crystal & symmetry & functional & T$_c$ (isotropic Migdal–Eliashberg) [K] & expt. \\
\hline
In$_4$As$_3$Se & I$\bar{4}$2m & isotropic Eliashberg theory in r²SCAN & 0.0 & - \\
BaPdCd$_2$ intermetallic & Cmcm & isotropic Eliashberg theory in r²SCAN & 0.1 & - \\
D019 MgCd3 & P63/mmc & isotropic Eliashberg theory in r²SCAN & 0.0 & superconducting temperature = 0.185 K (DO_19) \\
CsSrHg4 & P6/mmm & isotropic Eliashberg theory in PBEsol & 0.5 & - \\
Sc$_4$AsSe$_3$ & Pm$\bar{3}$m & isotropic Eliashberg theory in r²SCAN & 1.5 & - \\
HfTi$_2$Al$_5$ intermetallic & I4/mmm & isotropic Eliashberg theory in r²SCAN & 0.0 & - \\
Sc$_5$SiSe$_4$ & I4/m & isotropic Eliashberg theory in r²SCAN & 0.0 & - \\
AsTe$_2$Se$_6$ & C2/m & isotropic Eliashberg theory in PBEsol & 1.0 & - \\
Ba3Sn2N2 & P21/m & isotropic Eliashberg theory in r²SCAN & 0.0 & - \\
lanthanum aluminum germanide (LaAlGe$_2$) & P$\bar{3}$m1 & isotropic Eliashberg theory in r²SCAN & 4.2 & - \\
ZrMo7 & P4/mmm & isotropic Eliashberg theory in r²SCAN & 0.1 & - \\
scandium germanide (Sc$_5$Ge$_3$) & P6$_3$/mcm & isotropic Eliashberg theory in r²SCAN & 0.0 & - \\
magnesium titanium nitride (MgTi$_3$N$_4$) & Cmmm & isotropic Eliashberg theory in PBEsol & 3.3 & - \\
titanium silicide (Ti$_2$Si) & I4/mcm & isotropic Eliashberg theory in r²SCAN & 0.0 & - \\
Zr3Ru & P4/mmm & isotropic Eliashberg theory in PBEsol & 1.7 & - \\
Hf3ZrN2 & Pm & isotropic Eliashberg theory in r²SCAN & 0.8 & - \\